Calculated properties

crystal  space group  system  theory  remark  result
VSn2Se6  R-3  -  r2SCAN+D3(BJ)  not the ground state; doubtful  lowest optical phonon frequency at Γ (imaginary shown as negative) -123.6 1/cm
ZrTi₃Si₄  No. 6  -  DFT (PBEsol)  -  lowest optical phonon frequency at Γ (imaginary shown as negative) 159.2 1/cm; electron-phonon coupling constant λ 0.122; average distance an electron travels between collisions at 300 K 15.11 nm
K2NaOI  P4/mmm  -  DFT (PBEsol)  -  lowest optical phonon frequency at Γ (imaginary shown as negative) 53.40 1/cm
TiSi₃C₄  No. 115  at 4 GPa  DFT (PBEsol)  -  lowest optical phonon frequency at Γ (imaginary shown as negative) 173.0 1/cm; isotropic average of the lattice thermal conductivity tensor at 300 K 118.6 W/(m·K); in-plane (⊥ c) lattice thermal conductivity at 300 K 151.4 W/(m·K); κ_L,c(300 K) 53.09 W/(m·K); κ_l,avg (300 K, no isotope scattering) 132.6 W/(m·K)
NiPtH₆  No. 148  -  hybrid DFT (HSE06)  -  lowest optical phonon frequency at Γ (imaginary shown as negative) 187.4 1/cm
In₂Ga₂AlP₅  No. 119  on the lattice of In2Ga2AlAs5  DFT (PBEsol)  -  lowest optical phonon frequency at Γ (imaginary shown as negative) 58.74 1/cm
YCo₄Ga  No. 216  -3% uniaxial strain along [001]  DFT (PBEsol)  -  lowest optical phonon frequency at Γ (imaginary shown as negative) 105.9 1/cm
YGaAl2N4  Pmm2  +3.6% uniaxial strain along [010]  hybrid DFT (HSE06)  -  lowest optical phonon frequency at Γ (imaginary shown as negative) 139.7 1/cm
Ca₂La₄Sn₂CN  No. 139  -  hybrid DFT (HSE06)  -  lowest optical phonon frequency at Γ (imaginary shown as negative) 39.28 1/cm
GePb₂Te₃  No. 164  at 6 GPa  DFT (r2SCAN)  -  lowest optical phonon frequency at Γ (imaginary shown as negative) 49.98 1/cm
HfTaPt₁₀  No. 12  -2% biaxial strain in the (001) plane  CHGNet 0.3.0 (machine-learned potential)  -  lowest optical phonon frequency at Γ (imaginary shown as negative) 37.44 1/cm
Ge2O  P-3m1  -  DFT (r2SCAN)  -  lowest optical phonon frequency at Γ (imaginary shown as negative) -263.9 1/cm
In4SbPBi2  I-4  +3% biaxial strain in the (001) plane  DFT (PBEsol)  -  lowest optical phonon frequency at Γ (imaginary shown as negative) 30.58 1/cm
Ti7Ge  Pm-3  -  PET-OMat-S (machine-learned potential)  -  lowest optical phonon frequency at Γ (imaginary shown as negative) 78.42 1/cm
Sr₂LaTaO₆  No. 12  -  DFT (PBEsol)  -  lowest optical phonon frequency at Γ (imaginary shown as negative) 31.37 1/cm; average high-frequency dielectric constant 4.493; long-wavelength index of refraction (isotropic average) 2.120
MgHg₂Se₃  No. 186  -  DFT (PBEsol)  -  lowest optical phonon frequency at Γ (imaginary shown as negative) 15.75 1/cm; isotropic average of the lattice thermal conductivity tensor at 300 K 1.156 W/(m·K); in-plane (⊥ c) lattice thermal conductivity at 300 K 1.356 W/(m·K); κ_l,avg (300 K, no isotope scattering) 1.168 W/(m·K)
Ta₂CuRuNi₂Ga₂  No. 21  -  PET-OMat-S (machine-learned potential)  -  lowest optical phonon frequency at Γ (imaginary shown as negative) 35.84 1/cm
Ti₅TaAl₂C₄  No. 164  -  DFT (PBEsol)  -  lowest optical phonon frequency at Γ (imaginary shown as negative) 66.81 1/cm; phonon-limited basal-plane resistivity at 300 K 20.97 μΩ·cm; phonon contribution to the c-axis resistivity at 300 K 55.26 μΩ·cm; electron-phonon coupling constant λ 0.223; average distance an electron travels between collisions at 300 K 8.810 nm
Ca2InGaP2  P4mm  at 3 GPa  SevenNet-0 (machine-learned potential)  -  lowest optical phonon frequency at Γ (imaginary shown as negative) 25.76 1/cm
CdZnGeSe₄  No. 82  +2.4% uniaxial strain along [100], other dimensions held  DFT (PBEsol)  -  lowest optical phonon frequency at Γ (imaginary shown as negative) 62.45 1/cm
D022 VNi₃  -  -1.5% biaxial strain in the (001) plane  MEAM (force field)  -  lowest optical phonon frequency at Γ (imaginary shown as negative) 49.34 1/cm
BaMgCu₂P₂  No. 164  -  PET-OMat-S (machine-learned potential)  -  lowest optical phonon frequency at Γ (imaginary shown as negative) 81.15 1/cm
In4Se3S  R3m  at 1.5 GPa  PET-MAD-S 1.6+D3(BJ) (machine-learned potential)  -  lowest optical phonon frequency at Γ (imaginary shown as negative) 24.20 1/cm
LuInB₂O₆  No. 148  -  MACE-MPA-0 (machine-learned potential)  -  lowest optical phonon frequency at Γ (imaginary shown as negative) 118.6 1/cm
Sc₂InAlN₄  No. 65  -  PET-OMAD-S+D3(BJ) (machine-learned potential)  -  lowest optical phonon frequency at Γ (imaginary shown as negative) 149.2 1/cm; isotropic average of the lattice thermal conductivity tensor at 300 K 10.38 W/(m·K); κ_l,avg (300 K, no isotope scattering) 10.39 W/(m·K)
TiTa₂Ir  No. 131  -  DFT (PBEsol)  -  lowest optical phonon frequency at Γ (imaginary shown as negative) 103.7 1/cm; phonon-limited basal-plane resistivity at 300 K 27.07 μΩ·cm; phonon contribution to the c-axis resistivity at 300 K 21.16 μΩ·cm; electron-phonon coupling constant λ 0.370; average distance an electron travels between collisions at 300 K 5.138 nm
BiSbSeTe2  P2/m  +0.75% uniaxial strain along [010]  PET-OMAD-S+D3(BJ) (machine-learned potential)  -  lowest optical phonon frequency at Γ (imaginary shown as negative) 48.05 1/cm
BaTa₂O₆  No. 162  -  HSE12s  -  lowest optical phonon frequency at Γ (imaginary shown as negative) 46.31 1/cm
SrMg₅Sb₄  No. 164  -  PET-OMat-S+D3(BJ) (machine-learned potential)  -  lowest optical phonon frequency at Γ (imaginary shown as negative) 47.43 1/cm; isotropic average of the lattice thermal conductivity tensor at 300 K 1.772 W/(m·K); in-plane (⊥ c) lattice thermal conductivity at 300 K 1.680 W/(m·K); κ_L,c(300 K) 1.958 W/(m·K); κ_l,avg (300 K, no isotope scattering) 1.786 W/(m·K)
Cu₂AlGaTe₄  No. 82  -  DFT-LDA  -  lowest optical phonon frequency at Γ (imaginary shown as negative) 59.14 1/cm
KYSe₂  No. 166  -  DFT (r2SCAN)  -  lowest optical phonon frequency at Γ (imaginary shown as negative) 102.5 1/cm
Mn₂FePt₉  No. 164  -  DFT (r2SCAN)  -  lowest optical phonon frequency at Γ (imaginary shown as negative) 73.26 1/cm